First-principles data

Task: estimate the DFT (r2SCAN) result for an added In atom in a-SiBCN (8% H) (charge state +1, ground-state site in each structural model, averaged over models) (remark: this method missed its lab check; the glass is a bond-switching model; the guest binds to a flaw of the glass in some cells).
Answer: distance from In to its nearest neighbor 2.42 Å

Task: estimate the DFT (r2SCAN) result for In_Si at the (110) APB in SiC (carborundum) (space group F-43m, #216) (after shear displacement parallel to the boundary plane, starting from the ideal structure, defect charge q = -1).
Answer: d_NN(In), site closest to fault plane 2.118 Å and shortest interatomic distance to In at a site far from the fault 2.123 Å

Task: estimate the DFT (r2SCAN) result for an extra In atom in amorphous Si2N2O (charge 0, mean over cells' lowest sites) (remark: this method missed its lab check; a learned potential made the glass; charge or spin leaves the guest in some cells; the guest binds to a flaw of the glass in some cells).
Answer: distance from In to its nearest neighbor 2.53 Å

Task: estimate the DFT (r2SCAN) result for In substituting for Ga at an a-type threading edge dislocation (TED) in GaN (gallium mononitride) (space group P6_3mc, #186) (Burgers vector 1/3⟨11-20⟩, line along [0001], glide plane (1-100), core structure: 5/7 ring, one defect per 10.4 Å of line).
Answer: d_min(In–X) in bulk, X = any neighboring atom, charge state 0 2.11 Å, q_Löwdin(In), bulk, defect charge 0 0.99 e and relaxation volume in the bulk, charge state 0 7.5 Å³

Q: What does DFT (r2SCAN) give for In_i in a-C:H with 36 at.% H (charge state +1, ground-state site in each structural model, averaged over models) (remark: this method missed its lab check; the glass is a bond-switching model)?
A: The distance from In to its nearest neighbor is 2.61 Å.

Q: What does DFT (r2SCAN) give for In dissolved interstitially in a-Si:H with 10% H (charge state +1, ground-state site in each structural model, averaged over models) (remark: this method missed its lab check; a learned potential made the glass)?
A: The distance from In to its nearest neighbor is 2.71 Å.